| Formula | Symmetry | Case | Theory | Remark | Result |
|---|---|---|---|---|---|
| reaction Ru(chd)(CO)3* → Ru(chd)(CO)2* + CO* on Ru(10-15) precovered with 5.9 O per nm² | - | 1.69 nm² cell, chd: 1,3-cyclohexadiene | harmonic transition-state theory on RPBE//rev-vdW-DF2 | the layer rearranges into a higher form than its reference, and a lower one may exist; the search may have missed a lower arrangement of the layer; may be too fast, as any rise to the separated fragments isn't counted | log10 of the reaction probability per collision from the gas (300 °C, if the layer doesn't block it) -9.9 |
| gas-phase metathesis (MeCp)PtMe₃ + TiCl4 → (MeCp)PtMe₂Cl + Ti(CH3)Cl3 | - | - | PBE0-D3(BJ)//ωB97X-D3(BJ) | not checked against measurements | activation enthalpy at 298 K (from separated reactants, singlet path) 158.2 kJ/mol |
| the reactant complex of the gas-phase abstraction Ru(acac)3 + CH3 → Ru(CH3C(O)CHC(CH2)O)(acac)2 + CH4 | - | triplet; acac: acetylacetonate | ωB97X-D3(BJ) | - | entropy at 298 K and 1 bar relative to the separated reactants -104.8 J/(mol K); total Hirshfeld charge on the first reactant's atoms 0.01 e; net spin population on the first reactant's atoms 1.03 |
| a-In-Nb-O (In:Nb = 5:1) containing an H_i defect | - | mean over sites | r²SCAN + transition-state theory | a learned potential made the glass; not checked against measurements | log10 of the lowest-barrier hop's rate per second (charge +1, the proton moves to another O, at 100 °C) 5.2; log10 of the lowest-barrier hop's rate per second (charge +1, the proton moves to another O, at 250 °C) 7.4; log10 of the lowest-barrier hop's rate per second (charge +1, the proton moves to another O, at 400 °C) 8.6 |
| diamond-cubic germanium | - | Al_Ge–N_Ge center, at the measured lattice, charge -2, Cs symmetry, local vibrational mode: the 3rd highest of 5 | RPBE | the cell may be too small | harmonic wavenumber (64-site cell, one k-point) 334 cm-1 |
| atomic hydrogen adsorbed on the Al-terminated (110) surface of Al3Ta with 17.2 preadsorbed fluorine atoms per nm² | - | 1.4 nm² cell | rev-vdW-DF2 | the surface itself rearranges; the layer rearranges into a lower form than its reference; the layer has a lower arrangement that the search missed; may include a further rebuilding of the surface; the layer is metastable | net Bader charge on the adsorbate -0.76 e; work function change on adsorption -0.08 eV; highest harmonic wavenumber of the adsorbate 1766 cm-1 |
| Rh (rhodium) | No. 225 | In on Rh's site at the coherent twin boundary on (111) | PBEsol on r²SCAN geometries | not checked against measurements | segregation energy (on the site near the fault that is lowest in r2SCAN, but not in this method, negative if bound) -0.044 eV |
| decomposition of surface-bound CH3OH to surface-bound CH3O and H on Mo(321) with 6.3 coadsorbed I atoms per nm² | - | 1.11 nm² cell | optB88-vdW//rev-vdW-DF2 | not checked against measurements | reaction energy (each species adsorbed separately) -1.20 eV |
| HfSiO4 | I41/amd | Si on Hf's site next to Si on Hf's site, charge +3, spin 3/2, about C1 symmetry, nucleus: Si with 4 O at 1.60 to 1.67 Å, part of the defect, 4.03 Å from the atom with the most spin | DD-PBE0 on HSE06 geometries | - | net spin on the atom (in its Voronoi cell) 0.000 electrons |
| zinc-blende Ge0.5Si0.5 | - | Pt_i center, ordered model, neutral, 1e20 defects/cm³ | r²SCAN + T-matrix and Boltzmann transport | this method missed its lab check; the real, disordered material conducts heat much less well; rough, as an atom is too loosely held to be harmonic | mean phonon-defect scattering rate (0.5 THz) 0.098 ns⁻¹; mean phonon-defect scattering rate (1 THz) 150 ns⁻¹; mean phonon-defect scattering rate (1.5 THz) 56 ns⁻¹; mean phonon-defect scattering rate (2 THz) 130 ns⁻¹; mean phonon-defect scattering rate (3 THz) 87 ns⁻¹; mean phonon-defect scattering rate (4 THz) 110 ns⁻¹ |
| amorphous oxide of In and Ga in the atomic ratio 1:5 | - | In atom (bonded to 6 O; 2.81 Å from the defect) at interstitial H (charge -1; as H on metal; nearest metals Ga at 1.7 Å, In at 1.8 Å, Ga at 2.3 Å, In at 2.8 Å and Ga at 3.6 Å) | HSE06 on r²SCAN geometries | such values missed their lab check, which had only other elements; a learned potential made the glass; usually not the lowest form at this charge | quadrupole coupling C_Q of ¹¹⁵In 248 MHz |
| hydroxylated m-HfO2(-111) (2.3 terminal OH nm⁻², 2.3 bridging OH nm⁻²) | - | reaction O-H* + SiH2(NHtBu)2 → O-SiH2(NHtBu)* + tBuNH2 (first ligand exchange), 1.31 nm² cell | rev-vdW-DF2//r²SCAN+rVV10 | not checked against measurements | reaction energy (from the separated reactants to the separated products) -0.33 eV; reaction energy (from the separated reactants to the separated products, at the best site found) -1.44 eV; reaction energy (from the separated reactants to the adsorbed products, before desorption) -0.89 eV; desorption energy of the gaseous product 0.56 eV |